Ga2Al3PAs4 (Imm2), neutral Al-on-Ga antisite (next to 4 As), 30-atom cell
functional: DFT-r2SCAN
mean radial displacement of the defect's first coordination shell (positive outward): -0.001 Å
displacement d_max of the most displaced host atom: 0.003 Å

(10-10) TiHfN2 surface (P-3m1), thickness t = 6.2 Å
functional: DFT-PBEsol
specific surface energy: 2.92 J/m²

TiTaC2 (I41/amd), Si substituting for C, 1 in 16
functional: r2SCAN-L
remark: doubtful: it includes the strain energy of another functional's geometry
substitution energy: 3.85 eV

CoIr3 (Pmmm), neutral V_Ir (next to 2 Co and 10 Ir), 32-atom cell, Ir-rich growth conditions
functional: MACE-MPA-0 (machine-learned potential)
E_form: 2.11 eV

Ca2AuBi (Fm-3m)
functional: DFT-r2SCAN
ΔH_f: -0.93 eV per atom

(111) fcc Pd surface, thickness t = 8.9 Å
functional: optB88-vdW
computed E_gap: 0.00 eV
expt.: bulk Pd (Fm-3m): band gap = 0 eV (a metal, no gap)

Pd3Zr2Te10 (P-1), neutral V_Te (site 1 of 5), 30-atom host supercell, chemical potentials taken from the elemental phases
functional: HSE06+D3(BJ)
remark: doubtful: it includes the strain energy of another functional's geometry
E_form: 1.59 eV

(110) Au5YLa4 surface (P4/mmm), thickness t = 5.2 Å
functional: DFT-HSE06
computed E_gap: 0.00 eV